Task: estimate the BEEF-vdW on rev-vdW-DF2 geometries result for an ordered monolayer of the alcohol C18H38O (R-OH → RO* + ½ H2, R = octadecyl) on clean iridium (111) surface (4.49 molecules per nm², 2 per cell) (remark: this kind of calculation missed its lab check; such changes were mostly too negative).
Answer: work function change upon coating -1.55 eV

Q: What does detailed balance with unit sticking on rev-vdW-DF2 give for Al(N(CH3)2)Cl2 adsorbed on Al-terminated Ni2Al3(10-11) (remark: this method missed its lab check on binding energies)?
A: The lg(k_des/s⁻¹) at T = 200 °C is -11.7, the lg(k_des/s⁻¹) at T = 300 °C is -6.5 and the lg(k_des/s⁻¹) at T = 400 °C is -2.9.

Task: estimate the DD-RSH-CAM result for vanadium at the aluminum position in yttrium aluminum nitride YAl3N4 in #8 (an ordered alloy, on the 2a site with 4 N neighbours at a mean 1.95 Å) (remark: this method missed its lab check).
Answer: upper limit of the stable charge-state range 2 e and minimum stable charge q_min -1 e

Task: estimate the DD-PBE0 on HSE06 geometries result for the complex formed by a selenium substitutional and an indium substitutional in Si (charge 0, spin 1/2, about C3v symmetry, nucleus: Si with 3 Si at 2.34 Å and 1 Se at 2.48 Å, with the most spin, mean of 3 alike) (remark: probably depends on the cell's size).
Answer: Voronoi atomic spin population ρ 0.112 electrons

Q: What does r²SCAN+rVV10 give for a surface Mo atom (bonded to O and 10 Mo, and to N of the adsorbate; 1.0 Å below the adsorbate-free surface's top heavy atom) beside reacted Hf(NEt2)4 (split into C12H30HfN3 (on O) and C4H10N (on Mo)) on Mo(110), with half a layer of O in threefold hollows (2×1) (coverage 0.55 per nm²) (remark: other products may be lower)?
A: The bond length d(Mo-O) is 2.07 Å, the minimum bond distance r_min(Mo–Mo) is 2.56 Å, the maximum bond distance r_max(Mo–Mo) is 3.23 Å and the Mo–N(ads) bond length is 2.15 Å.

Task: estimate the r²SCAN result for H trapped at a vacancy of B in HfB2 in P6/mmm (H next to 1 B, including the vacancy's formation, H taken from H2 gas, removed B referred to the pure element) (remark: not checked against measurements).
Answer: dissolution energy neglecting zero-point vibrations 2.68 eV and heat of solution with zero-point correction 2.73 eV

Q: What does r²SCAN+rVV10//rev-vdW-DF2 give for an adlayer of Cp on Mo/Si-terminated tetragonal MoSi2(110) (1.61 nm² cell) (remark: not checked against measurements)?
A: The E_form per adsorbate (mean, 4.3 nm⁻², reference states CH4(g), H2(g)) is 6.27 eV.

Q: What does PBEsol ΔSCF on r²SCAN+rVV10 geometries give for a surface N atom (bonded to 2 H, and to O of the adsorbate; donating an H bond to N; 0.7 Å above the adsorbate-free surface's top heavy atom) beside reacted O3 (split into H2NO (with NH2 from the slab, with no bond to the surface) and O2 (on Si)) on α-cristobalite SiO2(101) with a surface NH2 density of 4.9 nm⁻² (coverage 0.61 per nm²) (remark: its lab check passed, but had no case like this; one of several forms of this termination; the surface is metastable, as it has a lower form; other products may be lower)?
A: The BE(N 1s) relative to E_vac of the surface prior to adsorption (single-line experimental calibration) is 404.98 eV.

Task: estimate the r²SCAN result for O-deficient orthorhombic Pca2_1 Hf0.5Zr0.5O2 with uncompensated vacancies on 1.56% of the O sites ((001) film at 0% biaxial strain, one quasi-random Hf16Zr16O63 cell, uniform polarization reversal with oxygen crossing the cation planes, through Pbcm) (remark: not checked against measurements).
Answer: activation barrier for ferroelectric switching 155.1 meV per formula unit, end-point energy difference of the switching path (final minus initial) at fixed dopant arrangement -0.1 meV per formula unit and spontaneous polarisation along c, taken as half the switched charge 67.9 μC/cm²

Task: estimate the rev-vdW-DF2 result for the CHCC* → CCC* + H* step on a θ-CuAl2(101) slab with mixed Al/Cu termination (remark: this method missed its lab check; the surface itself rearranges).
Answer: transition-state energy relative to the adsorbed reactant 1.65 eV

Task: estimate the r²SCAN+rVV10//rev-vdW-DF2 result for the reaction Al(CH3)* → Al* + CH3* on Al/Ir-terminated IrAl(110) precovered with 9.8 Al per nm² (1.02 nm² cell) (remark: the same calculation in rev-vdW-DF2 missed its lab check on clean surfaces' barriers; the search may have missed a lower arrangement of the layer).
Answer: activation energy of the reverse reaction from the separately adsorbed products 0.59 eV and TS energy shift, covered minus clean surface, gas-referenced -0.54 eV

Q: What does RPBE//r²SCAN+rVV10 give for the ligand transfer F* + GaCl3 → Cl* + GaFCl2, which hands Cl to the added Al atom (originally bonded to 5 F) on α-AlF3(01-12) + 1 AlF3 (1.92 nm² cell) (remark: r2SCAN+rVV10 missed its lab check on barriers; a higher saddle may lie on the way; a lower path may exist; the barrier may be largely the molecule's release from another site)?
A: The activation energy E_a, referenced to the adsorbed state is 1.24 eV, the saddle-point energy relative to the separated reactants is 0.82 eV and the energy barrier of the back reaction from the adsorbed products is 0.56 eV.

Task: estimate the r²SCAN result for polar orthorhombic (Pca21) ZrO2 with S on 1.56% of the anion sites (stress-free, Zr32O63S cell, uniform polarization reversal through the tetragonal structure) (remark: not checked against measurements).
Answer: end-point energy difference of the switching path (final minus initial) at fixed dopant arrangement 0.1 meV per formula unit and spontaneous polarisation along c, taken as half the switched charge 54.0 μC/cm²

Task: estimate the r²SCAN result for an O atom (bonded to 3 Ga; 3.01 Å from the defect) at an O vacancy holding one H (charge +1; as H on metal; the missing O was bonded to 3 In and 1 Ga; nearest metals Ga at 1.9 Å, In at 2.3 Å, In at 2.6 Å, In at 2.7 Å and Ga at 3.6 Å) in amorphous oxide of In and Ga in the atomic ratio 1:1 (remark: not checked against measurements; a learned potential made the glass; without the cell's charged background, about 0.2 eV higher per unit of positive charge; with the core hole its sign may differ).
Answer: O 1s BE shift (initial state only) vs. mean O BE of the defect-free film 1.11 eV and O 1s binding energy shift without final-state effects, relative to the same atom in the absence of the defect 0.03 eV

Q: What does r²SCAN give for an O atom (bonded to 4 Zn; 2.65 Å from the defect) at an O vacancy holding one H (charge -1; as H on metal; the missing O was bonded to 2 In and 2 Zn; nearest metals Zn at 1.5 Å, In at 1.7 Å, Zn at 2.1 Å, In at 2.5 Å and In at 3.5 Å) in a-InGaZnO (In:Ga:Zn = 2:1:3) (remark: not checked against measurements; a learned potential made the glass; it may ionize in a larger cell; metals trap two of the electrons, and in HSE06 such forms are almost never as stable as charge +1; without the cell's charged background, about 0.2 eV higher per unit of positive charge; with the core hole its sign may differ)?
A: The O 1s BE shift (initial state only) vs. mean O BE of the defect-free film is -0.25 eV and the O 1s binding energy shift without final-state effects, relative to the same atom in the absence of the defect is -0.21 eV.

Task: estimate the PW6B95-D3(BJ)//ωB97X-D3(BJ) result for the gas-phase formation of MoO(CH3O)4 and HCl from MoO(CH3O)3Cl and CH3OH by protonolysis (remark: the same calculation in ωB97M-V missed its lab check on transition metals' reaction enthalpies).
Answer: ΔH_rxn at 298 K 28.9 kJ/mol

Q: What does B3LYP-D4/C-PCM give for the third transition state in the aqueous cleavage of the Si-H bond of Si(OH)-H on an edge of a ten-atom cage cut from silicon and capped with H, as on a (100) face (a cluster model of silicon) by water (helped by NH3) (3 further explicit waters, etchant at 1 mol/L, associative path; at this point: H transfer)?
A: The Si–H distance to the leaving group is 3.411 Å and the absolute value of the imaginary frequency is 1122 cm-1.

Task: estimate the r²SCAN result for hydrogen at an interstitial site in orthorhombic PbZrO3.
Answer: d_NN(H–O) at q = +1 0.97 Å and d_NN(H–O) at q = -1 2.17 Å

Task: estimate the r²SCAN result for interstitial O near the interface of amorphous HfO2 on amorphous InGaZnO4 (0.7 Å into the amorphous InGaZnO4 from interface 1, bonded to 1 In + 1 O at charge +1, bonded to 1 Ga + 1 In + 1 Zn at charge -2) (remark: one site in one model; one charge is only metastable; the glass itself may hold the carrier; the defect moves or rebonds away from this site; its depth differs with its charge; the same calculation in HSE06 missed its lab check).
Answer: trap energy E_T − E_V for the 0/-1 transition, with respect to the a-InGaZnO4 valence band 1.79 eV

Task: estimate the r²SCAN result for Ru_Al at the NiAl(110)/α-quartz SiO2(0001) coincidence interface with O-terminated SiO2 (one solute atom per 1.74 nm², matched at 15:8 surface cells, rotated by 30°, SiO2 strained by 2.9% and 0.8%) (remark: not checked against measurements; an idealized interface, with no sites tried inside the SiO2; the partner has distorted).
Answer: E_seg,min (from a substitutional site in bulk NiAl, negative if bound) -0.28 eV

Task: estimate the PBE0-D3(BJ)/SMD//B3LYP-D4 result for the aqueous cleavage of the Si-O bond of SiF3-OZr(OH)3 (a cluster model of a silicate of Zr) by HF (3 further explicit waters, etchant at 1 mol/L, associative path) (remark: this method missed its lab check; in ωB97M-V/SMD it lies below a neighboring minimum, so is no barrier from that side; includes the metal's uptake of water; the metal may hold too few waters; forms with a further bridge, which can be much lower, were left out).
Answer: Gibbs free energy of the fourth transition state (H transfer) relative to the separated reactants at 25 °C -33.1 kJ/mol

Q: What does ωB97M-V//ωB97X-D3(BJ) give for an intermediate species in the vapor-phase ligand exchange of ScBr3 with Al(C2H5)3 producing Sc(C2H5)Br2 and Al(C2H5)2Br (singlet, with both the old and the new bonds) (remark: not checked against measurements)?
A: The relative enthalpy ΔH at 298 K (isolated reactants taken as zero) is -149.9 kJ/mol.

Task: estimate the PBEsol on rescaled r²SCAN geometries result for sulfur at an interstitial site in titanium aluminum nitride TiAlN2 in #141 (S takes a site of N and pushes that atom out, under 1 bar each of H2S and H2, if no compound forms) (remark: not checked against measurements; the small cell strains the interstitial, raising its energy).
Answer: log₁₀ c_eq (dissolved S atoms per host atom, T = 100 °C) -85.3, log₁₀ c_eq (dissolved S atoms per host atom, T = 400 °C) -48.5 and log₁₀ c_eq (dissolved S atoms per host atom, T = 800 °C) -31.3

Task: estimate the HSE06 result for oxygen interstitial close to the amorphous HfO2/amorphous InGaZn4O7 interface (1.0 Å into the amorphous InGaZn4O7 from interface 2, bonded to 2 O at charge +2, bonded to 2 Hf + 1 Zn at charge -2) (remark: one site in one model; the defect moves or rebonds away from this site; not converged with the cell's size; its depth differs with its charge; this method missed its lab check).
Answer: disproportionation energy U_eff for 2 D^q → D^(q+1) + D^(q−1), q = 0 1.97 eV

Q: What does HSE06 on r²SCAN geometries give for an O atom (bonded to 4 Zn; 3.48 Å from the defect) at interstitial H (charge -1; as a hydroxyl; nearest metals Zn at 2.5 Å, Zn at 2.5 Å, Zn at 2.6 Å, Zn at 2.6 Å and Zn at 2.9 Å) in amorphous oxide of Ga and Zn in the atomic ratio 1:5 (remark: such values missed their lab check; a learned potential made the glass; it may ionize in a larger cell; metals trap two of the electrons, and in HSE06 such forms are almost never as stable as charge +1; includes a lasting rearrangement of the glass)?
A: The ¹⁷O QCC (C_Q) is -3.30 MHz.

Task: estimate the r²SCAN+rVV10 result for zinc- and silicon-codoped wurtzite AlN, with 16.7% and 16.7% of cation sites occupied, respectively ((0001) film at 0% biaxial strain, one quasi-random Al32Zn8Si8N48 cell, lowest unconstrained path found for polarization reversal in 48 formula units).
Answer: volume per cation at the transition state 21.09 Å^3, c/a (TS) 1.638 and theoretical VBM–CBM gap (at the transition state) 2.76 eV

Q: What does DD-PBE0 on HSE06 geometries give for Pd on Ga's site in wurtzite GaN in P63mc (charge 0, spin 3/2, about C3v symmetry, nucleus: N with 3 Ga at 1.93 to 1.94 Å and 1 Pd at 2.09 Å, 2.09 Å from the atom with the most spin, mean of 4 alike)?
A: The isotropic hyperfine parameter A_iso of ¹⁴N is 10.7 MHz, the ¹⁴N anisotropic hyperfine constant b (A∥ = a + 2b) is 4.18 MHz, the ¹⁴N quadrupole coupling constant e²qQ/h is 0.94 MHz and the Voronoi atomic spin population ρ is 0.327 electrons.

Q: What does PBEsol ΔSCF on r²SCAN geometries give for the complex formed by the fluorine self-interstitial and lanthanum at the calcium position in alpha-CaF2 (charge 0, atom: F with 3 Ca at 2.38 to 2.42 Å and 1 La at 2.46 Å, 2.5 Å from the defect) (remark: such values missed their lab check, which had only other elements)?
A: The change in fluorine 1s binding energy from its perfect-crystal value is 0.26 eV.

Q: What does r²SCAN give for the recoil ejection of GeF from the surface of F/Ge(100) at a coverage of 1.6 nm⁻² (substrate initially bare with p(2×2) buckled dimers) (kick along the outward normal to the group GeF as a whole, which has 3 Ge-Ge bonds to the surface and whose Ge lies 1.68 Å below the highest atom, 1.28 nm² cell at 0 K) (remark: Bader's method divides the host's own bonds unreliably)?
A: The Bader charge on the kicked Ge atom before the kick is 0.63 e and the mean Bader charge on the bonded Ge neighbors before the kick is 0.15 e.

Q: What does r²SCAN on HSE06 geometries give for antimony at the gallium position in beta-Ga2O3 (charge +1, spin 1/2, on the Ga site with 6 O at a mean 2.00 Å, about Cs symmetry, nucleus: Sb with 6 O at 2.05 to 2.17 Å, part of the defect and with the most spin) (remark: this charge is never the stable one)?
A: The C_Q(¹²¹Sb) is -42.5 MHz and the Voronoi atomic spin population ρ is 0.258 electrons.

Task: estimate the PBEsol on r²SCAN geometries result for N on O's site (1.9 Å into the amorphous Al2O3 from the electrode's outer plane; nearest its centre are N at 0.0 Å, Ti at 1.8 Å and Al at 1.8 Å) in a stack of a-Al2O3 between two TiN(001) contacts (5.2 extra O/nm²) (remark: atoms' shifts narrowly missed their lab check; one small model of the interface; the stack has a lower, rebuilt form).
Answer: defect-induced initial-state Ti 2p CLS of a single atom at 1.8 Å from the centre of the defect -1.03 eV, defect-induced initial-state Al 2p CLS of a single atom at 1.8 Å from the centre of the defect -0.41 eV, defect-induced initial-state Al 2p CLS of a single atom at 1.9 Å from the centre of the defect -0.29 eV, defect-induced initial-state O 1s CLS of a single atom at 2.7 Å from the centre of the defect -0.01 eV, defect-induced ΔE_B(O 1s) (initial state, averaged over 2 atoms 2.8 Å from the defect center) -0.06 eV and defect-induced initial-state N 1s CLS of a single atom at 2.8 Å from the centre of the defect -0.10 eV

Q: What does r²SCAN give for a Ga atom (bonded to 5 O; 3.90 Å from the defect) at an O vacancy with two H 3.5 and 4.1 Å away (charge 0; as two H on metals; the missing O was bonded to 1 In and 2 Ga; the metals nearest to the vacant site are Ga at 2.0 Å, In at 2.0 Å, Ga at 2.3 Å, In at 3.0 Å and In at 3.5 Å) in amorphous oxide of In and Ga in the atomic ratio 1:2 (remark: not checked against measurements; a learned potential made the glass; with the core hole its sign may differ)?
A: The Ga 1s BE shift (initial state only) vs. mean Ga BE of the defect-free film is -0.27 eV and the Ga 1s binding energy shift without final-state effects, relative to the same atom in the absence of the defect is -0.02 eV.